First-principles data

Within optB88-vdW//rev-vdW-DF2, HCOOH* + Br* → HCOO* + HBr* on W(110) (remark: the same calculation in rev-vdW-DF2 missed its lab check) is found to have an Ea relative to separately adsorbed reactants of 1.44 eV. the reaction ZrCpCl3* + Si* → ZrCpCl2* + SiCl* on Si-terminated ZrSi2(021) (axes c < a < b) was studied in optB88-vdW//rev-vdW-DF2 (remark: the same calculation in rev-vdW-DF2 missed its lab check), where its Ea relative to separately adsorbed reactants equals 0.64 eV.